In experiments on BaWO4 (I41/a), the density is 6.4 g/cm³ (tetragonal). With r2SCAN+rVV10, we obtain for tetragonal barium tungstate a mass per unit volume of 6.45 g/cc, a formation energy with respect to competing phases of -67 meV atom⁻¹ and an E_coh of 6.57 eV per atom.